Computed values

## Ti2Sn (P63/mmc)
MACE-MPA-0 (machine-learned potential) results
G_VRH: 65.56 GPa
E_Hill: 169.7 GPa
second-order elastic constant C11: 245.8 GPa
second-order elastic constant C12: 131.3 GPa
second-order elastic constant C13: 52.23 GPa
second-order elastic constant C33: 278.1 GPa

## cubic NbKO3, [001] axis strained uniaxially by +1%
rSCAN results
lowest photon energy hν with α ≥ 10 μm⁻¹: 2.805 eV
reflectance at 589 nm: 20.20 %
refractive index at 589 nm: 2.633
imaginary part of the refractive index at 589 nm: 0.000
refractive index at 193 nm: 1.392
imaginary part of the refractive index at 193 nm: 0.311
lab value: unstrained NbKO3 (Amm2): refractive index 2.3